compound; space group; theory; result
ThCoSn; No. 189; r²SCAN+rVV10, from the optical spectrum; Drude plasma energy ħω_p 2.15 eV
LaZr9O20; P1; derived from Berry phases for the Born charges (r²SCAN); maximum principal value of the zirconium Born effective charge tensor 6.45 e